Simulation summary

CuGa2AsS2 (I-4m2), Mg on Cu's site by r²SCAN with HSE06 band edges → (+/0) charge transition level above the VBM 1.15 eV, donor ionization energy (+/0) 0.02 eV
Ga2Si2O7 (P21/c), N on O's site, site 4e at 0.1 0.21 0.31 by r²SCAN with HSE06 band edges (remark: further charges may be stable) → acceptor ionization energy (0/−) 2.90 eV, (0/−) charge transition level below the CBM 2.93 eV